First-principles data

1. Lu2MgGe2 in P4/mbm: DFT-r2SCAN interband ε2 (0.5 eV) 17, interband ε2 (0.75 eV) 22, interband ε2 (1 eV) 20, interband ε2 (1.25 eV) 15, interband ε2 (1.5 eV) 16, interband ε2 (2 eV) 20